Calculated properties

tetragonal Rb₂In₂Sb₂I (I4/mmm, #139), (107) face
functional: DFT-PBEsol
electron work function: 3.48 eV

monoclinic SrCaLuInTe₄ (P2/m, #10), temperature: 300
functional: DFT-r2SCAN
κ_ph ∥ c (300 K, BTE, r2SCAN): 1.65 W/mK

cubic W₃Mo (Fm3̄m, #225)
functional: G0W0@r2SCAN
τ_e at 2 eV (G₀W₀): 14.8 fs
G0W0 electron inelastic mean free path at 2 eV: 8.7 nm
G0W0 electron inelastic mean free path at 5 eV: 1.9 nm
G0W0 quasiparticle lifetime of holes 2 eV below the Fermi level: 17.2 fs
hot-hole inelastic mean free path λ_h at 2 eV from one-shot GW: 9.4 nm

CdPdO3 (Cmcm)
functional: r2SCAN+rVV10
theoretical density: 8.07 g cm⁻³
E_coh: 3.73 eV per atom

Lu2CuMnO6 (P21/c)
functional: r2SCAN+U
calculated Kane parameter E_p for the transition across the lowest direct bandgap: 0.00 eV
calculated absorption onset relative to the band gap: 0.34 eV
birefringence (λ = 589 nm): 0.337
n(589 nm): 2.89

monoclinic K₂Ti₄O₉ (C2/m, #12)
functional: r2SCAN+U
mean atomic volume: 13.1 Å³/atom

tetragonal MgGeN₂ (I4̄2d, #122), temperature: 300
functional: DFT-HSE06
lattice thermal conductivity along the c axis at 300 K (BTE, HSE06): 72.49 W/mK

monoclinic As₂TeS₂ (P2₁, #4)
functional: r2SCAN+rVV10
theoretical density: 4.28 g cm⁻³
energy relative to competing phases: 22 meV atom⁻¹
E_coh: 3.06 eV per atom

orthorhombic TiRuSi (Pnma, #62), (101) face
functional: DFT-r2SCAN
γ_surf: 2.11 J/m^2

monoclinic Au₂SbAsTe₂ (Cc, #9), temperature: 600, bands: hse06, carriers: holes, doping: 19
functional: strained cells' levels (r2SCAN, without spin-orbit coupling)
hole deformation potential: 2.2 eV

tetragonal Li₂La₂Pr₄Ga (I4/mmm, #139)
functional: DFT-PBEsol
mean atomic volume: 28.7 Å³/atom

orthorhombic Li₃Be₃As₂P (Cmcm, #63)
functional: DFT-r2SCAN
E_form: -0.58 eV per atom

tetragonal CdZnTe₂ (I4̄2d, #122)
functional: r2SCAN+rVV10
calculated Kane parameter E_p for the transition across the lowest direct bandgap: 13.52 eV

monoclinic Ag₂PtO₃ (Cm, #8), temperature: 900, bands: hse06, carriers: electrons, doping: 19
functional: phonons at Γ and the response to a field (r2SCAN)
low-frequency dielectric constant used as input to AMSET: 11.9
effective energy of the polar optical phonons: 31 meV

tetragonal LiInF₄ (I4₁/a, #88), temperature: 300
functional: Boltzmann equation in PET-MAD, on a structure that the potential relaxed and DFT didn't
mean phonon thermal conductivity κ_ph at 300 K from the Peierls-Boltzmann equation with a learned interatomic potential: 3.67 W/mK
highest principal lattice thermal conductivity at 300 K from the Peierls–Boltzmann equation with a machine-learned force field: 3.70 W/mK
smallest eigenvalue of κ_lat (ML potential, phonon BTE, T = 300 K): 3.65 W/mK
ratio of largest to smallest principal lattice thermal conductivity at 300 K from the phonon Boltzmann equation with a machine-learnt potential: 1.01
direction-averaged LTC in the isotopically pure limit at 300 K (MLP-based phonon BTE): 3.68 W/mK
average phonon linewidth-to-frequency ratio at 300 K from the Boltzmann transport equation with a machine-learned interatomic potential: 3.95 %

monoclinic Cd₂NiMnO₄ (P2/c, #13), temperature: 300, mass of: Mn, mass: 207.0
functional: Boltzmann equation in r2SCAN+U, with Mn's mass set to 207
mean relative phonon linewidth at 300 K (BTE, r2SCAN+U, one element's mass changed): 4.46 %
τ_4ph⁻¹/τ_tot⁻¹ of heat-carrying modes (300 K, BTE, r²SCAN+U, modified mass for one element): 7.6 %
κ-weighted median phonon MFP at 300 K with mass substitution on one element (Boltzmann transport, r2SCAN with Hubbard U): 52.6 nm